Simulation summary

Task: estimate the r2SCAN on r2SCAN+rVV10 geometries result for a freestanding HfO2 membrane with (001) faces and 5 cation layers, derived from the antipolar orthorhombic Pbca polymorph (indexed on a 10.0 × 5.2 × 5.0 Å cell, bare) (remark: not checked against measurements).
Answer: E_surf (mean of both faces) 1.93 J m⁻², ΔE vs. bulk monoclinic (P21/c) 670.5 meV per cation, bulk energy of the parent phase with respect to monoclinic P21/c bulk 44.1 meV per cation and absolute value of the vacuum-level discontinuity across the film 0.00 eV

Q: What does CCSD(T)//ωB97X-D3(BJ) give for the gas-phase dissociative electron attachment e⁻ + TaMe5 → TaMe4⁻ + CH3 (remark: not checked against measurements)?
A: The thermochemical threshold at 0 K is 2.17 eV.

Q: What does r2SCAN+rVV10 give for the etch step (*Ge)(*Si)Si(OH)2 + H2O(g) → (*Si)Si(OH)3 + *GeH (H2O breaking the Si-Ge back bond; once the site has reacted with 1 H2O) on hydrogen-passivated Si0.5Ge0.5(100)-2×1 surface with a single H bonded to every dimer atom (at the Si that starts bonded to O at 1.64, O at 1.65, Si at 2.36 and Ge at 2.40 Å, whose 2.40 Å bond breaks, 1.22 nm² cell) (remark: one random arrangement of the alloy; so low a frequency is only rough)?
A: The TS imag. freq. (lower limit) is 63 cm-1.

Task: estimate the r2SCAN-D4/SMD//B3LYP-D4 result for the aqueous cleavage of the Si-As bond of SiH2(OH)-AsH2 (a cluster model of arsenic-doped silicon) by OH⁻ (3 further explicit waters, etchant at 1 mol/L, associative path) (remark: this method missed its lab check; in ωB97M-V/SMD it lies below a neighboring minimum, so is no barrier from that side).
Answer: relative free energy of TS2 at 25 °C (Si-As cleavage, separated reactants taken as zero) 3.2 kJ/mol

Q: What does RPBE//rev-vdW-DF2 give for SiHCH3* → CH3* + SiH* over the Si-terminated (011) facet of IrSi (b < a < c) (remark: not checked against measurements)?
A: The reaction energy for separately adsorbed reactants and products is -0.10 eV.

Q: What does rev-vdW-DF2 give for CHC(C)OH adsorbed on Rh(211)?
A: The d_min(C–Rh), adsorbate C to surface Rh is 1.94 Å, the r_max(C–C), adsorbate-internal bonds is 1.44 Å, the adsorbate C–H bond length is 1.10 Å, the adsorbate C–O bond length is 1.34 Å and the adsorbate O–H bond length is 0.99 Å.

Q: What does PBE0-D3(BJ)//ωB97X-D3(BJ) give for the polar dissociation of an isolated AlBrI molecule to AlI⁺ and Br⁻ by electron impact (remark: not checked against measurements)?
A: The thermochemical threshold at 0 K is 7.93 eV.

Q: What does r2SCAN+rVV10//rev-vdW-DF2 give for PtCl(CO)2* → PtCl(CO)* + CO* over the Si-terminated (011) facet of PtSi (b < a < c) (remark: the same calculation in rev-vdW-DF2 missed its lab check; a bond is so stretched that an adsorbate may be little more than its pieces; the barrier may be too low, as DFT didn't follow the whole path)?
A: The Ea from the adsorbed reactant is 0.53 eV.

Task: estimate the r2SCAN+rVV10 result for a C atom (in C3H9Si; bonded to 3 H and Si; one of 3 alike) of reacted SiMe3Cl (split into C3H9Si (on O) and Cl (on In)) on adsorbate-free In2O3(111) in the bixbyite structure (coverage 0.56 per nm²) (remark: other products may be lower).
Answer: bond length d(C-H) 1.09 Å, bond length d(C-Si) 1.86 Å and vertical offset Δz from the highest non-H atom of the pre-adsorption surface 2.6 Å

Task: estimate the LAK ΔSCF on r2SCAN geometries result for an In atom (with a share of the trapped electrons; neighbours O at 2.21, 2.25, 2.26 and 2.28 Å; nearest metal In at 2.83 Å; 1.59 Å from the defect) at an O vacancy holding one H (charge -1; as H on metal; the missing O was bonded to 3 In and 1 Ga; nearest metals In at 1.6 Å, In at 1.8 Å, In at 2.2 Å, Zn at 3.5 Å and Ga at 3.6 Å) in amorphous InGaZnO4 (remark: not checked against measurements; a learned potential made the glass; metals trap two of the electrons, and in HSE06 such forms are almost never as stable as charge +1; without the cell's charged background, about 0.2 eV higher per unit of positive charge).
Answer: In 3d core-level shift (CLS) from the mean In binding energy in the pristine film -0.03 eV

Q: What does RPBE on rescaled rev-vdW-DF2 geometries give for Ag-doped Pd(100) (one substitutional Ag in the topmost layer) (remark: the same calculation in rev-vdW-DF2 missed its lab check on pure metals)?
A: The reaction energy ΔE for host + Ag(s) → Ag-substituted host + Pd(s) is -0.37 eV and the seg. energy (ref. like site at depth 3.9 Å, negative favors this site) is -0.36 eV.

Task: estimate the r2SCAN meta-GGA result for hexagonal TaN in #187 (WC-type structure, in shear on (10-10) along [-12-10], other stresses relaxed).
Answer: shortest Ta–N bond length at peak stress among bonds present in the unstrained crystal 2.13 Å and length of the longest original Ta–N bond at the stress maximum 2.35 Å

Task: estimate the B3LYP-D4/C-PCM result for the transition state in the aqueous oxidation of the Si-Si bond of Si(OSiH3)3-SiH3 (a cluster model of silicon under its native oxide) by H2O2 (3 further explicit waters, etchant at 1 mol/L, one-step oxidation; at this point: 2 Si-O bonds form, Si-Si breaks, O-O breaks and 4 H transfers).
Answer: Si–Si_LG distance (LG: leaving group) 2.456 Å, unsigned wavenumber of the imaginary mode 490 cm-1, interatomic distance r(Si-O) for the developing bond 1.737 Å and angle between the forming bond and the leaving-group bond 71 degrees

Q: What does HSE06-D3(BJ)//r2SCAN+rVV10 give for the etch step (*N)2(*NH)SiF + PF3(g) → (*N)2SiF2 + *NH(PF2) (PF3 breaking the Si-N back bond (to *NH)) on NH2/NH-terminated β-Si3N4(0001) (6.0 and 6.0 nm⁻², respectively) (1.50 nm² cell) (remark: not checked against measurements)?
A: The reaction energy from the separated reactants to the product is 2.63 eV.

Q: What does ωB97M-V//ωB97X-D3(BJ) give for the gas-phase dissociation GeCl3(OAc)⁺ → GeCl2(OAc) + Cl⁺ (remark: not checked against measurements)?
A: The reaction energy for dissociation at 0 K is 6.66 eV.

Task: estimate the transition-state theory with Eckart tunneling on ωB97M-V//ωB97X-D3(BJ) result for the gas-phase reaction WF6 + cyclo[OSiH2OSiH2] → W(OSiH2OSiH2F)F5 (second reactant: a molecular model of a siloxane ring of two Si; surface modeled: silica) (remark: not checked against measurements; overstated, as the saddle lies below the reactants).
Answer: log10 of the high-pressure-limit rate constant (cm³ molecule⁻¹ s⁻¹) at 100 °C -14.0, log10 of the high-pressure-limit rate constant (cm³ molecule⁻¹ s⁻¹) at 200 °C -14.1, log10 of the high-pressure-limit rate constant (cm³ molecule⁻¹ s⁻¹) at 300 °C -14.1 and log10 of the high-pressure-limit rate constant (cm³ molecule⁻¹ s⁻¹) at 400 °C -14.1

Q: What does r2SCAN with half a core hole give for an O atom (neighbours Ga at 1.82 Å (which has 4 O), Ga at 1.84 Å (5 O), Ga at 1.85 Å (4 O)) in a-Ga2O3 (defect-free, quenched sample 1, 1 eV broadening, energy scale calibrated to ZnO's measured peak) (remark: such values missed their lab check; a learned potential made the glass)?
A: The O K-edge XANES onset energy at σ = 0.25 Mb is 533.73 eV, the O K-edge XAS centroid (528–548 eV) is 539.87 eV, the E_peak (O K-edge XAS, peak 1 of 3) is 538.1 eV, the position of the 2nd of 3 oxygen K-edge absorption peaks is 540.3 eV and the position of the 3rd of 3 oxygen K-edge X-ray absorption peaks is 544.6 eV.

Task: estimate the r2SCAN-D4//ωB97X-D3(BJ) result for the gas-phase ion-pair formation e⁻ + Ni(allyl) → Ni⁻ + allyl⁺ + e⁻ (remark: not checked against measurements).
Answer: thermochemical threshold at 0 K 9.38 eV

Q: What does GGA-PBEsol give for the step running along the [1-12] direction on the (110) facet of cubic Cu in #225 (unreconstructed, one layer high, from the vicinal (5 3 -1) surface with terraces 4.1 Å wide, for the Cu atom with 11 neighbours within 3.03 Å)?
A: The displacement Δz from the ideal bulk site along the outward normal of the vicinal surface is 0.03 Å, the mean signed deviation of bond lengths from their bulk values is -0.3 % and the centre of gravity of the occupied d states referenced to the Fermi energy is -2.81 eV.

Task: estimate the PBE0-D3(BJ)//ωB97X-D3(BJ) result for gaseous AlMe2(OPh) (name: dimethyl(phenoxo)aluminium) (remark: not checked against measurements).
Answer: first vertical ionization energy 8.13 eV, adiabatic ionization energy 7.68 eV, adiabatic electron affinity 0.37 eV and first VDE of the corresponding monoanion 1.28 eV

Task: estimate the BEEF-vdW on rev-vdW-DF2 geometries result for an ordered monolayer of the thiol C11H25NS (R-SH → RS* + H*, R = 11-aminoundecyl, H* on a surface anion) on clean Cu2O(111) surface (remark: not checked against measurements; a non-stoichiometric surface may be more stable; a small difference, which magnifies errors; at one density or more, the molecules pull a cation off the surface, and may etch it; at one density or more, includes a rearrangement of the surface).
Answer: reaction energy per additional molecule as coverage goes from 3.23 to 4.84 nm⁻² (negative if favourable) -2.0 eV

Task: estimate the HSE06 ΔSCF on r2SCAN+rVV10 geometries result for a C atom (in C4H11O2Si; bonded to 3 H and O) of the adsorbed product of the step O-Si(nPr)(OMe)2* + H2O → O-Si(nPr)(OH)(OMe)* + MeOH (earlier: Si(nPr)(OMe)3 binds at O-H and loses OMe as MeOH) on amorphous SiO2 bearing 4.1 OH groups per square nanometer (coverage 0.69 per nm²) (remark: not checked against measurements; one small patch, and a learned potential made the glass; the surface is metastable, as it has a lower form; the product may have lower forms).
Answer: core-level C 1s binding-energy shift (relative to C bonded to 3 H and O in gaseous Si(nPr)(OMe)3) -0.22 eV

Q: What does r2SCAN+SOC + Boltzmann transport with a constant mean free path give for tetragonal PdTeI in #131 (r2SCAN structure) (remark: not checked against measurements; without dispersion, so weakly bound layers or chains may lie too far apart)?
A: The [ρ(B) − ρ(0)]/ρ(0) (orbital, B ⊥ J, mean of three axes, Bλ = 100 T nm) is 0.71 %, the [ρ(B) − ρ(0)]/ρ(0) (orbital, B ⊥ J, mean of three axes, Bλ = 1000 T nm) is 36 %, the orbital contribution to the longitudinal magnetoresistance at Bλ = 100 T nm, averaged over x, y and z is 0.43 % and the orbital contribution to the longitudinal magnetoresistance at Bλ = 1000 T nm, averaged over x, y and z is 11 %.

Q: What does HSE06 hybrid DFT give for the Ni_Si defect in 4H-SiC in #186 (4H polytype, charge -1, spin 3/2, on the hexagonal site of Si, about C3v symmetry, nucleus: C with 4 Si at 1.87 to 1.90 Å, 4.76 Å from the atom with the most spin, mean of 6 alike)?
A: The ¹³C Fermi contact term a is 2.96 MHz, the anisotropic ¹³C HFC A_aniso (A∥ = A_iso + 2A_aniso) is 0.84 MHz, the spin density integrated over the atom's Voronoi cell is 0.019 electrons, the atomic s spin population ρs (PAW sphere) is 0.002 electrons and the atomic p spin population ρp (PAW sphere) is 0.011 electrons.

Q: What does RPBE ΔSCF on r2SCAN+rVV10 geometries give for a surface W atom (bonded to 10 W, and to Ge of the adsorbate; 0.1 Å above the adsorbate-free surface's top heavy atom) beside reacted GeH4 (split into GeH (on W) and 3 × H (on W)) on clean W(110) (coverage 0.88 per nm²) (remark: its lab check passed, but had no case like this; other products may be lower)?
A: The W 4f7/2 core-level binding energy (CLBE, Fermi-level reference, aligned to one measured peak) is 31.22 eV and the ΔEB(W 4f7/2) relative to the substrate line is -0.17 eV.

Q: What does PBEsol Born charges give for the cell's unreacted Ge-H bonds (6, held in place) around the step Ge-H* + HfCl4 → Ge-HfCl3* + HCl on H-saturated Ge(100)-2×1 (two H per dimer, one on each Ge) (1.3 nm² cell) (remark: not checked against measurements; rough, from few k-points)?
A: The sum of the infrared intensities of their stretching vibrations before the step, for light polarized along the surface normal is 152 km/mol.

Task: estimate the r2SCAN+rVV10 result for lone yttrium adatom on suspended monolayer 1H-WS2 with a tungsten monovacancy (where it lands) (remark: this method missed its lab check).
Answer: atom-to-midplane distance of the sheet 2.81 Å

Q: What does RPBE-D3//r2SCAN+rVV10 give for AlMeCl2 adsorbed on bare Si(100), with buckled dimers (p(2×2)) (coverage 0.85 per nm², reacted: split into AlCl2 (on Si) and CH3 (on Si), 1 Al-C bond opened) (remark: the same calculation in r2SCAN+rVV10 missed its lab check; counts from the monomer, though the vapour can be largely dimers; other products may be lower)?
A: The adsorption energy with surface reaction, referenced to the gas-phase molecule (exothermic negative) is -2.23 eV.

Task: estimate the HSE06-D3(BJ)//r2SCAN+rVV10 result for the reaction InCH3(g) → InCH3* (adsorption of a growth species) on clean GaAs(111)B-2×2 (1.66 nm² cell) (remark: not checked against measurements; a bond of the slab itself opens).
Answer: adsorption energy E_ads (negative if bound) -2.00 eV

Task: estimate the HISS result for Si dangling bond back-bonded to two Si and one O near the interface of the HfO2/SiO2/Si(001) stack (0.6 Å into the Si from interface 1, the upper (001) face of Si against SiO2, total charge 0, reaction: Si• + H2S → Si-SH + H) (remark: one path at one site in one model; the released atom ends up bonded, not free; not checked against measurements).
Answer: relative energy of the initial state (zero: separated neutral dangling bond and H2S gas molecule) 0.91 eV and final-state energy relative to the isolated neutral dangling bond and gas-phase H2S -0.14 eV

Task: estimate the rev-vdW-DF2 result for adsorbed HCN on Co(0001).
Answer: d_min(C–Co), adsorbate C to surface Co 2.04 Å, d_min(N–Co), adsorbate N to surface Co 1.89 Å, adsorbate C–H bond length 1.10 Å and adsorbate C–N bond length 1.32 Å

Task: estimate the r2SCAN+rVV10 result for the etch step HCl(g) → Cl (on 1 Ti) + H (on 1 Si and 1 Ti) (HCl breaking its H-Cl bond) on bare C54-TiSi2(001) (1.57 nm² cell) (remark: not checked against measurements; the surface is metastable, as it has a lower form).
Answer: E_ads before reaction (negative = bound) -0.54 eV and reaction energy from the separated reactants to the product -2.04 eV